Calculated properties

ErTl7 (112) in P4/mmm; r2SCAN+rVV10; electron work function 3.80 eV
Ba4Sn11RuO16 in P1; HSEsol; formation enthalpy -1.65 eV atom⁻¹
Mg4InAl3Cr4S16 in P2/m, (001) surface; r²SCAN (remark: may be polar); surface energy 0.83 J/m²
OsPt15Si8 in F-43m; r²SCAN; K0 235 GPa
Zr4ZnGa10Al in P4mm, face: (0 0 1); GGA-PBEsol; Wulff-shape surface energy Σγ_hkl A_hkl/ΣA_hkl 1.41 J/m²; flatness of the Wulff construction 1.07; degree of elongation of the equilibrium particle shape 1; sphericity (Wulff construction) 0.94; ΔEf (5 nm particle) -0.338 eV atom⁻¹; contribution of {001} to the surface area of the equilibrium crystal shape (ECS) 13.2 %
Sb2TeS6 in C2/m; r2SCAN+D4; formation enthalpy -0.06 eV atom⁻¹
DyZrN2 in R-3m; r²SCAN; formation enthalpy -2.00 eV atom⁻¹
rocksalt barium polonide; r²SCAN; K0 28 GPa
Sr2NiGe3 (11-21) in P6/mmm, spin polarisation off; r²SCAN; surface energy 0.93 J/m²
Nb2ReMn3 in P63/mmc, (11-22) surface; r²SCAN; electron work function 4.08 eV
La2GaGe2 in C2/m; r2SCAN+rVV10; formation enthalpy -0.89 eV atom⁻¹
LiZr63 in Im-3m; r²SCAN (remark: the magnetic order is undecided); largest atomic magnetic moment 0.31 μB; Js 0.01 T; absolute spin polarisation at the Fermi level 4 %